DFT results

rhombohedral TiNbCP in R3m, No. 160 by PET-OMat-S (machine-learned potential) (remark: without LO-TO splitting) => highest zone-center phonon 570 cm⁻¹